## gallium antimonide-I, B interstitial (B_i), chemical potentials referenced to the elemental phases
DFT-HSE06 results
remark: an unsure finite-size correction; a lower state may be missing; the guest may have taken a host atom's site; not checked against measurements
E_form (EF at midgap): 3.78 eV
most stable charge state with the Fermi level at midgap: 1 e
E_f(q = +1, EF = E_VBM): 3.34 eV

## c-boron phosphide, substitutional Zr impurity at the B site (Zr_B), chemical potentials referenced to the elemental phases
r²SCAN with HSE06 band edges results
remark: not converged with the cell's size; not checked against measurements
E_form (EF at midgap): 4.62 eV
most stable charge state with the Fermi level at midgap: 1 e